According to LDA, Co2CrMn5Mo4 (No. 12) has a N(E) within ~0.4 eV of E_F of 1.180 states/eV per atom.
According to HISS, Sn3Np (No. 123) (ε_biax = +0.5% in the (100) plane) has a N(E) within ~0.4 eV of E_F of 0.390 states/eV per atom and a largest local spin magnetic moment μ_spin of 3.872 μ_B. Experiment gives unstrained Sn3Np (AuCu3 type, Pm-3m) an ordered moment of 0.29 μB (for Np, from Mössbauer effect, not neutrons).
According to r²SCAN, Zr3RuZn2 (P4/mmm) (remark: doubtful: the average over energy may be far from the value at the Fermi level itself, and can even change the other way) has a N(E) within ~0.4 eV of E_F of 0.477 states/eV per atom.
At the vdW-DF-C09 level, In8Ge3 (No. 12) (ε_biax = +2.4% in the (001) plane) (remark: doubtful) shows a N(E) within ~0.4 eV of E_F of 0.451 states/eV per atom.
At the r²SCAN level, Bi5Cu4Y2 (No. 139) shows a N(E) within ~0.4 eV of E_F of 0.317 states/eV per atom.
At the HSE06 level, V4Rh4As3P (Pm) shows a N(E) within ~0.4 eV of E_F of 0.259 states/eV per atom, a DOS spin polarization near E_F of -23.92 % and a largest local spin magnetic moment μ_spin of 2.163 μ_B.
According to LDA, Bi2AgF8 (No. 12) has a N(E) within ~0.4 eV of E_F of 0.376 states/eV per atom.
According to HSE06, In8CuAuNi2 (No. 89) (strained +0.75% in shear between [001] and [110]) has a N(E) within ~0.4 eV of E_F of 0.355 states/eV per atom, a strain energy E_s of 0.026 meV/atom and a shear stress of 0.076 GPa.
According to PBEsol, Ni3MgLi2H9 (No. 164) has a N(E) within ~0.4 eV of E_F of 0.134 states/eV per atom.
According to PBEsol, Cu6ZnO8 (Fm-3m) (-1.5% uniaxial strain along [111], other dimensions held) has a N(E) within ~0.4 eV of E_F of 0.467 states/eV per atom, a strain energy E_s of 1.890 meV/atom and a tension-positive uniaxial stress of -2.965 GPa.
At the r²SCAN+D3(BJ) level, Pt3Sn2S5Se5 (No. 156) (external pressure of 8 GPa) shows a N(E) within ~0.4 eV of E_F of 0.145 states/eV per atom.
According to PBEsol, In2NiO4 spinel (spin-restricted) has a N(E) within ~0.4 eV of E_F of 0.992 states/eV per atom and a ΔE relative to the ferromagnetic (FM) start of 580.7 meV per Ni atom.